Computed values

Within r2SCAN+rVV10, the ligand transfer F* + Al(CH3)3 → CH3* + AlF(CH3)2, which hands CH3 to a top Zn atom (originally bonded to 4 F and 1 O; already with 1 CH3 in place of as many F; already 4.5 Å from its original site) on fluorinated wurtzite ZnO(10-10), with 11.9 F per nm² (1.34 nm² cell) (remark: the surface is metastable, as it has a lower form) is found to have a zero-point energy correction to the activation barrier, relative to the adsorbed state of 0.00 eV, a ZPE correction to the transition-state energy (vs. separated reactants) of 0.01 eV, a zero-point energy change upon adsorption prior to reaction of 0.01 eV and a zero-point correction to ΔEr, non-interacting reactants to non-interacting products of 0.02 eV.
Within r2SCAN+rVV10, the etch step (*Si)Ge(OH)3 + HCl(g) → *SiH + GeCl(OH)3(g) (HCl breaking the last Ge-Si back bond) on H-terminated Si(111) (one H per surface Si atom) (1.15 nm² supercell) is found to have a ΔZPE‡ (relative to the adsorbed state) of -0.05 eV, a zero-point energy correction to the TS energy with respect to the isolated reactants of 0.01 eV, a zero-point energy term in the adsorption energy of the pre-reaction complex of 0.06 eV and a ZPVE term in ΔEr (sep. reactants → sep. products) of 0.03 eV.
The etch step (*O)3Si(CH3) + HCl(g) → (*O)3SiCl + CH4(g) (HCl replacing CH3) on hydroxylated α-cristobalite SiO2(101) (4.9 OH/nm², single silanols) (1.63 nm² supercell) was studied in r2SCAN+rVV10, where its ΔZPE‡ (relative to the adsorbed state) equals 0.02 eV, its zero-point energy correction to the TS energy with respect to the isolated reactants equals 0.08 eV, its zero-point energy term in the adsorption energy of the pre-reaction complex equals 0.05 eV and its ZPVE term in ΔEr (sep. reactants → sep. products) equals 0.07 eV.
The etch step *Ga + *OH + HF(g) → *Ga-F + H2O(g) (HF turning OH into H2O) on GaN(10-10) facet whose top Ga atoms each carry one OH and whose top N atoms each carry one H (0.99 nm² supercell) was studied in r2SCAN+rVV10, where its ΔZPE‡ (relative to the adsorbed state) equals -0.02 eV, its zero-point energy correction to the TS energy with respect to the isolated reactants equals 0.08 eV, its zero-point energy term in the adsorption energy of the pre-reaction complex equals 0.1 eV and its ZPVE term in ΔEr (sep. reactants → sep. products) equals 0.00 eV.
Within r2SCAN+rVV10, the etch step (*Si)2(*SiF)GeF → the surface without it + GeF2(g) (GeF2 leaving, with its neighbour's F) on 2×1-reconstructed Si0.5Ge0.5(100) surface, one F per dimer atom (site with one Ge atom initially bonded to one F (1.74 Å) and three Si (2.40, 2.41, 2.46 Å), 1.22 nm² surface cell) (remark: one random arrangement of the alloy; the saddle covers only part of the step) is found to have a zero-point vibrational energy correction to the activation barrier of -0.05 eV.
The reaction Al(CH3)3(g) + H* → Al(CH3)2* + CH4(g) (exchange with a surface group; the two bonds swap partners) at a surface Si atom at a step's edge on H-covered 4H-SiC(000-1) with bilayer steps (2.62 nm² cell) was studied in r2SCAN+rVV10, where its ΔZPE‡ (transition state minus adsorbed state) equals -0.01 eV, its ZPE correction to the transition state energy, referenced to the separated reactants equals 0.03 eV, its ZPE shift of the initial-state adsorption energy (before reaction) equals 0.04 eV and its change in the reaction energy on including ZPE, for separated reactants going to separated products equals 0.07 eV.
Within r2SCAN+rVV10, the reaction SiH4(g) + Cl* → H* + SiH3Cl(g) (exchange with a surface group; the two bonds swap partners) at a surface Ge atom on chlorine-terminated Ge(111) surface (surface cell area 1.25 nm²) is found to have a ΔZPE‡ (transition state minus adsorbed state) of -0.01 eV, a ZPE correction to the transition state energy, referenced to the separated reactants of 0.01 eV, a ZPE shift of the initial-state adsorption energy (before reaction) of 0.03 eV and a change in the reaction energy on including ZPE, for separated reactants going to separated products of 0.03 eV.
The ligand transfer F* + SiCl4 → Cl* + SiFCl3, which hands Cl to a top Hf atom (originally bonded to 6 F) on HfF4 surface with (100) orientation (surface unit cell of 1.52 nm²) was studied in r2SCAN+rVV10, where its zero-point energy correction to the activation barrier, relative to the adsorbed state equals -0.01 eV, its ZPE correction to the transition-state energy (vs. separated reactants) equals 0.02 eV, its zero-point energy change upon adsorption prior to reaction equals 0.03 eV and its zero-point correction to ΔEr, non-interacting reactants to non-interacting products equals 0.01 eV.
The etch step *Al + *OH + HF(g) → *Al-F + H2O(g) (HF turning OH into H2O) on hydroxylated α-Al2O3(0001), with 5.1 terminal OH and 5.1 bridging OH per nm² (surface unit cell of 1.37 nm²) was studied in r2SCAN+rVV10, where its zero-point energy correction to the activation barrier, relative to the adsorbed state equals -0.03 eV, its ZPE correction to the transition-state energy (vs. separated reactants) equals 0.06 eV, its zero-point energy change upon adsorption prior to reaction equals 0.09 eV and its zero-point correction to ΔEr, non-interacting reactants to non-interacting products equals 0.02 eV.
Within r2SCAN+rVV10, the ligand transfer F* + BCl3 → Cl* + BFCl2, which hands Cl to a top In atom (originally bonded to 3 O and 3 F) on surface-fluorinated bixbyite In2O3(111) (F coverage: 3.4 atoms/nm²) (surface unit cell of 1.78 nm²) is found to have a zero-point energy correction to the activation barrier, relative to the adsorbed state of -0.01 eV, a ZPE correction to the transition-state energy (vs. separated reactants) of 0.03 eV, a zero-point energy change upon adsorption prior to reaction of 0.05 eV and a zero-point correction to ΔEr, non-interacting reactants to non-interacting products of 0.03 eV.
Within r2SCAN+rVV10, the reaction Ga(CH3)3(g) → Ga(CH3)2* + CH3* (dissociative adsorption) at the two atoms of one dimer (bare As and bare As) on clean GaAs(001) β2(2×4) (top-dimer site, 2.55 nm² simulation cell) is found to have a ΔZPE‡ (transition state minus adsorbed state) of 0.01 eV, a ZPE correction to the transition state energy, referenced to the separated reactants of 0.04 eV, a ZPE shift of the initial-state adsorption energy (before reaction) of 0.03 eV and a zero-point energy correction to the reaction energy from the separated reactants to the product of 0.08 eV.
The etch step (*N)2(*NH)SiF + H2O(g) → (*N)2SiF(OH)···*NH2 (H2O adding across the Si-N back bond (to *NH)) on β-Si3N4(0001) with 6.0 × 10¹⁴ OH/cm² and 6.0 × 10¹⁴ NH/cm² (1.50 nm² supercell) was studied in r2SCAN+rVV10 (remark: the surface is metastable, as it has a lower form), where its ΔZPE‡ (relative to the adsorbed state) equals -0.09 eV, its zero-point energy correction to the TS energy with respect to the isolated reactants equals 0.00 eV, its zero-point energy term in the adsorption energy of the pre-reaction complex equals 0.09 eV and its ZPE correction to the reaction energy (separated reactants → product) equals 0.16 eV.